Computed values

HfGe2 on β-Ga2O3(100) | r2SCAN meta-GGA | interface energy: -2.32 J/m²
Mo3Pd on amorphous HfO2 | r2SCAN meta-GGA (remark: a learned potential made the glass) | work function of the parted electrode: 4.126 eV | unrelaxed work of separation: 2.337 J/m²
tetragonal AlInP2(100) [zincblende (110)]/tetragonal CdGeAs2(110) stack, coincidence cell 2 | r2SCAN+rVV10 | work of separation: 1.00 J/m² | shortest distance across: 2.32 Å | interface dipole: 0.19 eV
tetragonal HfO2(100)/cubic Dy2O3(110) heterointerface | r2SCAN+rVV10 with HSE06 band edges (remark: 4f levels left out) | valence offset (film less substrate): 0.29 eV | conduction offset (film less substrate): 1.10 eV
cubic ScNiBi(110)/monoclinic As2Se3(010) stack | r2SCAN+rVV10 | work of separation: 1.20 J/m² | shortest distance across: 2.35 Å | interface dipole: -0.57 eV
Si(110)/MoNi4 interface | r2SCAN meta-GGA | interface energy: -1.42 J/m²
La(001)/Ta2O5(100) (B-type pentoxide structure) | r2SCAN+rVV10 (remark: this method failed its lab check) | work of separation: 2.28 J/m² | work of adhesion (at most twice the metal's surface energy): 1.68 J/m² | contact angle: 0 degrees
trigonal CaZn2As2(0001)/cubic HfO2(111) heterointerface | r2SCAN+rVV10 with HSE06 band edges | valence offset (film less substrate): 4.15 eV | conduction offset (film less substrate): -0.07 eV
Pd3B on H-terminated diamond(001) | r2SCAN meta-GGA | interface energy: 1.63 J/m²
cubic AlP(110)/orthorhombic Sn2S3(101) heterointerface | r2SCAN+rVV10 with HSE06 band edges | valence offset (film less substrate): -0.53 eV | conduction offset (film less substrate): 0.51 eV
AlAs0.5P0.5/Al0.3125Ga0.6875P0.75Sb0.25 on GaP(001) | HSE06 + spin-orbit coupling | electron barrier from the first layer into the second: 0.258 eV | hole barrier from the first layer into the second: -0.869 eV | calculated first layer's gap: 1.852 eV | calculated second layer's gap: 1.241 eV
orthorhombic Al4CO4(110)/orthorhombic AlGaN2(010) [wurtzite (10-10)] stack | r2SCAN+rVV10 | work of separation: 1.25 J/m² | shortest distance across: 1.89 Å | interface dipole: 1.23 eV
C15 YPt2(110)/rhombohedral LaAlO3(10-14) stack | r2SCAN+rVV10 (remark: this method failed a lab check: work of separation) | work of separation: 2.03 J/m²
a-Al0.8Y0.2O1.5–GaSb interface | r2SCAN with hybrid band edges (remark: a learned potential made the glass; this method failed its lab check) | electron barrier: 2.418 eV | hole barrier: 3.958 eV
β-Ga2O3(-201)/RuGa interface | r2SCAN meta-GGA | interface energy: 1.56 J/m²
crystalline WC on amorphous ZrO2 | r2SCAN meta-GGA (remark: a learned potential made the glass) | work function of the parted electrode: 4.152 eV | unrelaxed work of separation: 1.678 J/m²